Calculations on ordered Ga₀.₅Al₀.₅Sb (No. 10) with PET-OMat-S (machine-learned potential) yield a bulk modulus B of 43 GPa. With PBE, we obtain for a 2D slab of SnPbCl₄ (uniaxial ε = +1% along the shortest lattice translation) a strain energy of 0.204 meV/atom and a 2D uniaxial stress σ (positive in tension) of 0.159 N/m. With PBEsol, we obtain for ZnHg₂CdS₄ (No. 38) (biaxial ε∥ = +1.5%, (100) plane) a calculated Eg (direct) of 0.172 eV. Calculations on a 2D slab of ordered GeS₀.₅Se₀.₅ (ε_biax = +1.2% in plane) with HSE06@PBE yield a calculated band-gap energy of 1.87 eV. With PBE0@PBE, we obtain for a 2D slab of PtSnS₄ an ionization potential (IP) of 7.11 eV. Calculations on B2 CoFe (No. 221) with PBEsol yield an electronic DOS in a window of about ±0.2 eV centered on the Fermi energy of 0.760 states/eV per atom, a ⟨vF⟩ of 3.704 10⁵ m/s, a spin polarization P close to the Fermi level of -59.31 %, a G_Hill of 98.68 GPa, a Young's modulus (Voigt–Reuss–Hill average) of 256.8 GPa and an elastic stiffness coefficient c11 of 290.4 GPa. With PBE+D3(BJ), we obtain for ReSSe (No. 160) an electronic DOS in a window of about ±0.2 eV centered on the Fermi energy of 0.688 states/eV per atom and a ⟨vF⟩ of 3.535 10⁵ m/s. With optB86b-vdW, we obtain for a 2D slab of PtHfS₂Te₂ (+1% in-plane uniaxial strain perpendicular to the shortest lattice vector) (remark: doubtful) a work function Φ of 4.65 eV. Calculations on a sheet of Bi2OTe2 with PBE yield an ionization potential (IP) of 5.04 eV. With MS2, we obtain for SnAgNi₂ (No. 225) ([111] axis strained uniaxially by -1.5%) an electronic DOS in a window of about ±0.2 eV centered on the Fermi energy of 0.523 states/eV per atom and a ⟨vF⟩ of 6.675 10⁵ m/s. Calculations on Si2GeN4 (P1) with PBEsol yield a calculated band-gap energy of 3.65 eV. Calculations on Sn₈AgAu (No. 21) with PBEsol yield a ΔHf of -0.07 eV/atom.